inverse spinel Mg2SnO4 (Imma), +4.5% shear strain between [010] and [001] / PBE+D3 / strain energy 7.120 meV atom⁻¹ / shear stress τ 4.185 GPa
Sn2LaKO6 (P4/mmm), biaxially strained by +2.4% in the (001) plane, cell otherwise fixed / GGA-PBEsol / strain energy 16.05 meV atom⁻¹ / mean in-plane normal stress in the tension-positive convention 7.819 GPa
Y2Cl3 (C2/m), biaxially strained by +3.6% in the (001) plane, cell otherwise fixed / GGA-PBE / strain energy 7.289 meV atom⁻¹ / mean in-plane normal stress in the tension-positive convention 1.518 GPa
GaZn5 (P-6m2), uniaxial strain ∥ [1-100]: -3% / PET-MAD-S 1.6 (machine-learned potential) / strain energy 2.576 meV atom⁻¹ / uniaxial stress (+ tensile, − compressive) -2.046 GPa
ordered Mg0.5Zn0.5O (Cmmm), under biaxial strain of -1.6% in the (001) plane / r²SCAN / strain energy 2.540 meV atom⁻¹ / mean in-plane normal stress in the tension-positive convention -1.989 GPa
CdZnSeTe (P3m1), +3% biaxial strain in the (10-10) plane / Stillinger-Weber (force field) / strain energy 15.34 meV atom⁻¹ / mean in-plane normal stress in the tension-positive convention 2.861 GPa
AlGaN2 (P3m1), -1% uniaxial strain along [1-100] / SevenNet-0 (machine-learned potential) / strain energy 0.923 meV atom⁻¹ / uniaxial stress (+ tensile, − compressive) -2.638 GPa
In3GaP4 (P-4m2), -0.8% biaxial strain in the (001) plane / GFN1-xTB (tight binding) / strain energy 0.855 meV atom⁻¹ / mean in-plane normal stress in the tension-positive convention -0.680 GPa
B-Ta2O5 (C2/c), under biaxial strain of +1.5% in the (010) plane / PET-MAD-S 1.6 (machine-learned potential) / strain energy 4.287 meV atom⁻¹ / mean in-plane normal stress in the tension-positive convention 3.797 GPa
Nb6CoCu (Pm-3), -1.6% uniaxial strain along [001] / SevenNet-l3i5 (machine-learned potential) / strain energy 2.381 meV atom⁻¹ / uniaxial stress (+ tensile, − compressive) -2.907 GPa
ordered Ge0.5625Si0.4375 (Pm), under biaxial strain of +1.2% in the (100) plane / GGA-PBEsol / strain energy 3.414 meV atom⁻¹ / mean in-plane normal stress in the tension-positive convention 2.091 GPa
Hf3Si3N8 (R3), uniaxial strain ∥ [1-100]: +1.5% / GGA-PBEsol / strain energy 1.269 meV atom⁻¹ / uniaxial stress (+ tensile, − compressive) 2.389 GPa
Ru3NiCuAl3 (Amm2), -0.5% biaxial strain in the (001) plane / MACE-MPA-0 (machine-learned potential) / strain energy 0.715 meV atom⁻¹ / mean in-plane normal stress in the tension-positive convention -1.759 GPa
CoRuSi2 (P21), applied [010]–[100] shear of +2.4% / PET-OMat-S (machine-learned potential) / strain energy 2.366 meV atom⁻¹ / shear stress τ 2.593 GPa
ordered Mg0.25Zn0.75O (I-42m), under biaxial strain of +2.4% in the (001) plane / PET-OMAD-S (machine-learned potential) / strain energy 4.018 meV atom⁻¹ / mean in-plane normal stress in the tension-positive convention 2.190 GPa
ordered Ge0.1Si0.9 (Imm2), applied [100]–[001] shear of +6.75% / GFN1-xTB (tight binding) / strain energy 17.78 meV atom⁻¹ / shear stress τ 3.772 GPa
Sn3Sr2BaO9 (P4/mmm), under biaxial strain of +3% in the (001) plane / MACE-MPA-0 (machine-learned potential) / strain energy 21.33 meV atom⁻¹ / mean in-plane normal stress in the tension-positive convention 7.547 GPa
MgMnOS (Cm), +2.4% uniaxial strain along [100] / CHGNet 0.3.0 (machine-learned potential) / strain energy 1.507 meV atom⁻¹ / uniaxial stress (+ tensile, − compressive) 1.355 GPa
MoSSe (P-6m2), under biaxial strain of -1.6% in the (0001) plane / GFN1-xTB (tight binding) (remark: doubtful: it relaxed to a cell whose proportions differ from the given one's by over 8%) / strain energy 5.275 meV atom⁻¹ / mean in-plane normal stress in the tension-positive convention -2.862 GPa
ordered Sn0.375Si0.125Ge0.5 (Amm2), uniaxial strain ∥ [001]: +1.6% / GFN1-xTB (tight binding) / strain energy 0.884 meV atom⁻¹ / uniaxial stress (+ tensile, − compressive) 0.655 GPa
ordered NaCl0.8Br0.2 (R-3m), under biaxial strain of -1.5% in the (0001) plane / GGA-PBEsol / strain energy 1.892 meV atom⁻¹ / mean in-plane normal stress in the tension-positive convention -0.685 GPa
ZrTi3V2N6 (Pmm2), -1.6% biaxial strain in the (001) plane / GFN1-xTB (tight binding) / strain energy 6.219 meV atom⁻¹ / mean in-plane normal stress in the tension-positive convention -7.931 GPa
ordered Sc0.5In0.5N (C2/m), applied [100]–[010] shear of +2.25% / PET-MAD-S 1.6 (machine-learned potential) / strain energy 1.795 meV atom⁻¹ / shear stress τ 2.206 GPa
LiVO2 (I41/amd), +1.2% uniaxial strain along [110] / MACE-MPA-0 (machine-learned potential) / strain energy 0.188 meV atom⁻¹ / uniaxial stress (+ tensile, − compressive) 0.519 GPa